crystal  space group  method  energy relative to the composition-weighted average of Ti2Mg and Ti2Cd in their I4/mmm forms [meV/atom]
ordered Ti2Mg0.5Cd0.5  Cmmm  MS-B86bl  -36.62